Calculated properties

We ran r²SCAN on HgMnRbCsF6 (F-43m) and found that its magnetization M is 0.30 μB per atom.
When a (010) slab of AlMn2Y2Sb (Amm2) (7.9 Å thick film) is calculated with r²SCAN, the magnetization M is 0.99 μB per atom.